Computed values

compound; symmetry; case; theory; remark; ⁷⁵As isotropic hfcc [MHz]; b(⁷⁵As) (anisotropic hf term, A∥ = a + 2b) [MHz]
zinc-blende GaAs; F-43m; As on Ga's site next to a vacancy of Ga, charge -2, spin 1/2, about Cs symmetry, nucleus: As with 3 Ga at 2.43 to 2.44 Å, 7.84 Å from the atom with the most spin; DD-PBE0 on HSE06 geometries; the isotropic part lacks core polarization; 92.9; 5.13